We ran PET-OMat-S (machine-learned potential) on trigonal InAg₂Au₂ (P3m1, #156) (remark: without LO-TO splitting) and found that its maximum zone-center phonon frequency (no LO-TO splitting) is 154 1/cm.